We ran G0W0 from r²SCAN on Ge2TeSe (space group R-3m, No. 166) and found that its complexity factor of the electrons by G0W0 is 2, its electron mass by G0W0, in the lightest direction is 0.12 mₑ, its assured complexity factor of the electrons by G0W0 is 1.5 and its assured density-of-states mass of the electrons by G0W0 is 0.19 mₑ.